a-SiO2 slab with 4.1 surface OH per nm², reaction O-H* + Hf(NEtMe)4 → O-Hf(NEtMe)3* + HNEtMe (Hf(NEtMe)4 = tetrakis(ethylmethylamido)hafnium) at a full inhibitor layer of trimethoxy(propyl)silane (bound by Si(nPr)(OMe)3 + H* → SiC5H13O2* + CH4O; 2.8 per nm²), at a gas pressure of 10 Pa, in a 1.45 nm² simulation cell | transition-state theory on r2SCAN+rVV10 (remark: not checked against measurements; from a constrained structure, not a true saddle; one patch of a glass that a learned potential made; the slab has a lower form; with estimated vibrations) | log10(ν / s⁻¹) of the reaction out of the adsorbed state at 250 °C: 8.7